At the GGA-PBEsol level, rutile TiO2 with 1 Bi for Ti and 1 F for O in 8 formula units (lowest arrangement found, stress-free, space group Cm, the ideal rutile cell's axes a ≤ b, single domain at 0 K and fixed strain) (remark: the same calculation in r2SCAN+rVV10 missed its lab check; undoped rutile TiO2 comes out much too soft) shows a minimum eigenvalue of the total (electronic + ionic) dielectric tensor of 23.8, a second-largest principal static dielectric constant of 60.0 and a largest eigenvalue of the static dielectric tensor of 60.3.
At the r2SCAN+rVV10 with PBEsol's Born charges and ε∞ level, perovskite SrTiO3:Ba (1 Ba_Sr per 4 f.u.) ((111) film at +2% biaxial strain, space group Pm, pseudocubic axes a ≤ b ≤ c, single domain at 0 K and fixed strain) (remark: this method missed its lab check; for one orientation of the dopants; the cell is polar, so this may be a frozen ferroelectric's response; omits the quantum motion that keeps real SrTiO3 non-polar) shows a minimum eigenvalue of the total (electronic + ionic) dielectric tensor of 43.7, a second-largest principal static dielectric constant of 71.1 and a largest eigenvalue of the static dielectric tensor of 122.
According to GGA-PBEsol, Ruddlesden-Popper Ca4Zr3O10 (stress-free, space group P21/c, the ideal Ruddlesden-Popper cell's axes a ≤ b, single domain at 0 K and fixed strain) (remark: the Ruddlesden-Popper cell can't hold tilts that may lower it) has a minimum eigenvalue of the total (electronic + ionic) dielectric tensor of 23.6, a second-largest principal static dielectric constant of 28.6 and a largest eigenvalue of the static dielectric tensor of 29.2.
At the r2SCAN+rVV10 with PBEsol's Born charges and ε∞ level, the perovskite phase of SrTiO3 ((111) film clamped to the lattice of LaNiO3, space group C2/m, pseudocubic axes a ≤ b ≤ c, single domain at 0 K and fixed strain) (remark: this method missed its lab check; functionals disagree over twofold along one direction; omits the quantum motion that keeps real SrTiO3 non-polar) shows a minimum eigenvalue of the total (electronic + ionic) dielectric tensor of 167, a second-largest principal static dielectric constant of 188 and a largest eigenvalue of the static dielectric tensor of 388.
At the r2SCAN+rVV10 with PBEsol's Born charges and ε∞ level, TiO2 in the rutile structure with Mg on 1 of the Ti sites and 1 O site left vacant in 8 formula units (lowest arrangement found, (110) film at +2% biaxial strain, space group P1, the ideal rutile cell's axes a ≤ b, single domain at 0 K and fixed strain) (remark: this method missed its lab check; for one orientation of the dopants; the cell is polar, so this may be a frozen ferroelectric's response; undoped rutile TiO2 comes out much too soft) shows a minimum eigenvalue of the total (electronic + ionic) dielectric tensor of 47.7, a second-largest principal static dielectric constant of 61.2 and a largest eigenvalue of the static dielectric tensor of 215.
According to GGA-PBEsol, anatase TiO2 with 2 Sc for Ti and 1 W for Ti in 8 formula units (lowest arrangement found, stress-free, space group P1, the ideal anatase cell's axes a ≤ b, single domain at 0 K and fixed strain) (remark: the same calculation in r2SCAN+rVV10 missed its lab check; functionals disagree over twofold along one direction; functionals disagree on whether it's polar; the cell is polar, so this may be a frozen ferroelectric's response) has a minimum eigenvalue of the total (electronic + ionic) dielectric tensor of 21.9, a second-largest principal static dielectric constant of 85.0 and a largest eigenvalue of the static dielectric tensor of 116.
At the DFT-LDA level, TiO2 in the rutile structure with Sc on 2 of the Ti sites and 1 O site left vacant in 8 formula units (lowest arrangement found, (110) film clamped to the lattice of SnO2, space group Cm, the ideal rutile cell's axes a ≤ b, single domain at 0 K and fixed strain) (remark: the same calculation in r2SCAN+rVV10 missed its lab check; for one orientation of the dopants; undoped rutile TiO2 comes out much too soft) shows a minimum eigenvalue of the total (electronic + ionic) dielectric tensor of 27.7, a second-largest principal static dielectric constant of 71.7 and a largest eigenvalue of the static dielectric tensor of 80.0.
According to r2SCAN+rVV10 with PBEsol's Born charges and ε∞, TiO2 in the rutile structure with Ga on 2 of the Ti sites and 1 O site left vacant in 8 formula units (lowest arrangement found, (110) film clamped to the lattice of SnO2, space group P1, the ideal rutile cell's axes a ≤ b, single domain at 0 K and fixed strain) (remark: this method missed its lab check; for one orientation of the dopants; the cell is polar, so this may be a frozen ferroelectric's response; undoped rutile TiO2 comes out much too soft) has a minimum eigenvalue of the total (electronic + ionic) dielectric tensor of 32.9, a second-largest principal static dielectric constant of 38.1 and a largest eigenvalue of the static dielectric tensor of 42.3.
At the GGA-PBEsol level, a (001) superlattice of rutile TiO2 and SnO2 (1 and 3 cation planes in turn, stress-free, space group Cmmm, the ideal rutile cell's axes a ≤ b, single domain at 0 K and fixed strain) (remark: the same calculation in r2SCAN+rVV10 missed its lab check; undoped rutile TiO2 comes out much too soft) shows a minimum eigenvalue of the total (electronic + ionic) dielectric tensor of 19.9, a second-largest principal static dielectric constant of 21.4 and a largest eigenvalue of the static dielectric tensor of 24.1.
At the DFT-LDA level, Zr-substituted rutile TiO2 (1 Zr_Ti per 16-f.u. cell) (stress-free, space group Fmmm, the ideal rutile cell's axes a ≤ b, single domain at 0 K and fixed strain) (remark: the same calculation in r2SCAN+rVV10 missed its lab check; functionals disagree over twofold along one direction; functionals disagree on whether it's polar; undoped rutile TiO2 comes out much too soft) shows a minimum eigenvalue of the total (electronic + ionic) dielectric tensor of 254, a second-largest principal static dielectric constant of 320 and a largest eigenvalue of the static dielectric tensor of 610.
At the r2SCAN+rVV10 with PBEsol's Born charges and ε∞ level, a coherent rutile TiO2/GeO2 multilayer with periodic (001) stacking (3 and 1 cation planes in turn, stress-free, space group Amm2, the ideal rutile cell's axes a ≤ b, single domain at 0 K and fixed strain) (remark: this method missed its lab check; the cell is polar, so this may be a frozen ferroelectric's response; undoped rutile TiO2 comes out much too soft) shows a minimum eigenvalue of the total (electronic + ionic) dielectric tensor of 51.8, a second-largest principal static dielectric constant of 78.8 and a largest eigenvalue of the static dielectric tensor of 107.
According to DFT-LDA, the 8-formula-unit anatase TiO2 cell containing 1 substitutional Bi_Ti and 1 interstitial H_i (lowest arrangement found, stress-free, space group P1, the ideal anatase cell's axes a ≤ b, single domain at 0 K and fixed strain) (remark: the same calculation in r2SCAN+rVV10 missed its lab check; the cell is polar, so this may be a frozen ferroelectric's response) has a minimum eigenvalue of the total (electronic + ionic) dielectric tensor of 26.0, a second-largest principal static dielectric constant of 34.4 and a largest eigenvalue of the static dielectric tensor of 42.0.
According to GGA-PBEsol, anatase TiO2 with 1 Sc for Ti and 1 Cl for O in 8 formula units (lowest arrangement found, stress-free, space group P1, the ideal anatase cell's axes a ≤ b, single domain at 0 K and fixed strain) (remark: the same calculation in r2SCAN+rVV10 missed its lab check; functionals give different space groups; the cell is polar, so this may be a frozen ferroelectric's response) has a minimum eigenvalue of the total (electronic + ionic) dielectric tensor of 25.7, a second-largest principal static dielectric constant of 56.5 and a largest eigenvalue of the static dielectric tensor of 98.0.
At the GGA-PBEsol level, RP-structured Ba3Zr2O7 ((001) film at +2% biaxial strain, space group Cmcm, the ideal Ruddlesden-Popper cell's axes a ≤ b, single domain at 0 K and fixed strain) (remark: not checked against measurements) shows a minimum eigenvalue of the total (electronic + ionic) dielectric tensor of 22.8, a second-largest principal static dielectric constant of 70.1 and a largest eigenvalue of the static dielectric tensor of 180.
According to r2SCAN+rVV10 with PBEsol's Born charges and ε∞, perovskite SrZrO3 with 2 Ba for Sr in 8 formula units (one quasi-random cell, stress-free, space group P21/m, pseudocubic axes a ≤ b ≤ c, single domain at 0 K and fixed strain) (remark: this method missed its lab check) has a minimum eigenvalue of the total (electronic + ionic) dielectric tensor of 32.8, a second-largest principal static dielectric constant of 38.7 and a largest eigenvalue of the static dielectric tensor of 42.1.
According to DFT-LDA, perovskite SrTiO3:Ba (4 Ba_Sr per 8 f.u.) (one quasi-random cell, stress-free, space group Cc, pseudocubic axes a ≤ b ≤ c, single domain at 0 K and fixed strain) (remark: the same calculation in r2SCAN+rVV10 missed its lab check; functionals disagree over twofold along one direction; the cell is polar, so this may be a frozen ferroelectric's response; omits the quantum motion that keeps real SrTiO3 non-polar) has a minimum eigenvalue of the total (electronic + ionic) dielectric tensor of 134, a second-largest principal static dielectric constant of 337 and a largest eigenvalue of the static dielectric tensor of 426.